DFT results

| Formula | System | Functional | Remark | Theoretical centroid of the second-lowest in-gap impurity band, measured from the valence band maximum [eV] | Theoretical bottom of impurity band 2 in the band gap, counted from lowest, above the valence-band edge [eV] | Theoretical highest energy of the second in-gap impurity band from the bottom above the top of the valence band [eV] | Occupation fraction of the 2nd-lowest gap-state impurity band [%] | Localisation on Hf of the next-to-lowest impurity band in the gap [%] | Hf-neighbor share of the second-lowest in-gap impurity band [%] |
|---|---|---|---|---|---|---|---|---|---|
| Zn2SnO4 (P4122) with Hf on 12.5% of the Zn sites (3.1×10²¹ cm⁻³) | periodic array of neutral dopants, site beside 6 O, at the undoped r2SCAN lattice, site symmetry 1, no spin-orbit coupling | r2SCAN | not checked against measurements; another form is close in energy, and other methods may prefer it | 2.40 | 1.43 | 2.80 | 100 | 2 | 39 |